| compound | space group | case | theory | remark | result |
|---|---|---|---|---|---|
| ordered Hf0.5Zr0.5O2 | Pc, monoclinic | hydrogen-vacancy pair (H_i–v_Hf), polar orthorhombic polymorph, Hf/Zr ordered in alternate (001) layers, net charge -3, local symmetry C1 | PBEsol at r²SCAN's lattice | - | H–O bond length at the defect 0.980 Å; H···O distance from the defect H atom to the nearest acceptor it points toward 2.325 Å |
| monoclinic HfO2 | P21/c | Y on Hf's site next to interstitial H, charge 0, C1 symmetry | PBEsol at r²SCAN's lattice | - | H–O bond length at the defect 0.997 Å; H···O distance from the defect H atom to the nearest acceptor it points toward 1.828 Å |
| α-Al2O3 | R-3c | interstitial H next to interstitial H, charge +2, C1 symmetry | RPBE at r²SCAN's lattice | - | d_min(H–O) at the defect 0.997 Å; H···O separation between the other hydrogen of the defect's pair and the closest acceptor it faces 1.662 Å; 2nd shortest d(H–O) at the defect 1.000 Å; H···O distance from one of the defect's two H atoms to the nearest acceptor it faces 1.666 Å |
| wurtzite ZnO | P63mc, hexagonal | hydrogen-vacancy pair (H_i–v_Zn), defect charge -1, Cs point symmetry | HSE06 at r²SCAN's lattice | further local modes may be missing | H–O bond length at the defect 0.977 Å; H···O distance from the defect H atom to the nearest acceptor it points toward 2.555 Å |
| monoclinic ZrO2 | P21/c, monoclinic | hydrogen-calcium pair (H_i–Ca_Zr), defect charge -1, C1 point symmetry | RPBE at r²SCAN's lattice | - | H–O bond length at the defect 0.999 Å; H···O distance from the defect H atom to the nearest acceptor it points toward 1.727 Å |
| beta-Ga2O3 | - | hydrogen interstitial (H_i), defect charge +1, Cs point symmetry | HSE06 at r²SCAN's lattice | - | H–O bond length at the defect 1.053 Å; H···O distance from the defect H atom to the nearest acceptor it points toward 1.414 Å |